Simulation summary

| Formula | Symmetry | Case | Method | Remark | Result |
|---|---|---|---|---|---|
| ZnInGaO₄ (IGZO) | R3m | Nb-for-Ga substitution (NbGa) | r2SCAN with HSE06 band edges + a polaron self-interaction correction | less sure for a partly filled d or f shell; the host's gap may be too narrow | transition level above valence band (+2/+1) 2.81 eV; transition level below conduction band (+2/+1) 0.22 eV |
| Hf (hafnium metal) | P6₃/mmc | O interstitial migration, along the fastest diffusion direction, nearly isotropic | r2SCAN+rVV10 + harmonic transition-state theory on rescaled r2SCAN geometries and vibrations | the same calculation in r2SCAN missed its lab check on diffusivities | log10 of the diffusivity in m²/s (100 °C) -37.4; log10 of the diffusivity in m²/s (400 °C) -23.5; log10 of the diffusivity in m²/s (800 °C) -17.0; activation energy of diffusion (Arrhenius slope at 400 °C) 2.31 eV; log10 of the diffusion prefactor D0 in m²/s (400 °C) -6.2 |